Calculated properties

Calculations on neutral interstitial Mg (Mg_i) in Mg6Ga5N in R-3c (24-atom supercell, elemental reference states) with DFT (r2SCAN) yield an E_form of 1.35 eV.
Calculations on a neutral Pt vacancy in Sc3Ru2Pt in P-3m1 (36-atom cell, from the pure elements) with MACE-MPA-0 (machine-learned potential) yield an E_form of 3.05 eV.
Calculations on a neutral Sb vacancy (VSb) (site 3 of 7) in InGa6Sb7 in P1 (28-atom supercell, elemental reference states) with vdW-DF3-opt1 (remark: doubtful: it includes the strain energy of another functional's geometry) yield an E_form of 2.63 eV.
Calculations on a neutral Ge-on-W antisite (GeW) in TaWGe2Si2 in P4/mmm (24-atom supercell, elemental reference states) with r2SCAN+SOC (remark: doubtful: it includes the strain energy of another functional's geometry) yield an E_form of 4.60 eV.
Calculations on neutral interstitial Mg (Mg_i) in ordered K0.5Na0.5MgP in P4mm (24-atom supercell, elemental reference states) with DFT (r2SCAN) yield an E_form of 2.96 eV.
With DFT-PBEsol, we obtain for a neutral Al vacancy (site 1 of 2) in ZnAl2SnO6 in R3 (40-atom cell, from the pure elements) an E_form of 11.56 eV.
With r2SCAN+rVV10, we obtain for a neutral Ni-on-Al antisite (next to 9 Al and 3 Ni) in NiCuAl2 in Cm (36-atom cell, from the pure elements) an E_form of -0.32 eV.
Calculations on a neutral Te vacancy in a sheet of Ga2TeSe (32-atom cell, from the pure elements) with vdW-DF3-opt2 (remark: doubtful: it includes the strain energy of another functional's geometry) yield an E_form of 2.02 eV.
With vdW-DF-cx, we obtain for a neutral Te-on-Sb antisite (TeSb) (site 2 of 3) in ScSbSeTe2 in P1 (30-atom supercell, elemental reference states) (remark: doubtful: it includes the strain energy of another functional's geometry) an E_form of 1.02 eV.
With MACE-MPA-0 (machine-learned potential), we obtain for a neutral interstitial B atom (B_i) in BaSrCa2Pt in P4/mmm (30-atom supercell, elemental reference states) an E_form of 1.29 eV.
With MACE-MPA-0 (machine-learned potential), we obtain for a neutral Ba-on-Na antisite (BaNa) (8-fold site) in Na16Ba6N in Im-3m (46-atom supercell, elemental reference states) an E_form of 0.34 eV.
With DFT (r2SCAN), we obtain for a neutral Al vacancy (VAl) (site 2 of 2) in ordered Sc0.625Al0.375N in P4mm (32-atom supercell, elemental reference states) an E_form of 7.74 eV.
With PET-OMat-S (machine-learned potential), we obtain for a neutral Co vacancy (VCo) (site 2 of 3) in Co7Pd in P-6m2 (supercell of 24 atoms, under cobalt-rich conditions) an E_form of 1.58 eV.
Calculations on neutral interstitial In (In_i) in ordered In0.125Ga0.625Al0.25N in P-42m (32-atom supercell, elemental reference states) with r2SCAN+rVV10 yield an E_form of 10.23 eV.
Calculations on a neutral Pt vacancy (next to 2 Mg, 8 Pt and 2 Sn) in MgPt6Sn in P4/mmm (32-atom cell, from the pure elements) with DFT (r2SCAN) yield an E_form of 1.26 eV.
With DFT (LDA), we obtain for a neutral Ca vacancy in Ca3Pd4Al4 in I-42m (33-atom cell, from the pure elements) (remark: doubtful: it includes the strain energy of another functional's geometry) an E_form of 3.07 eV.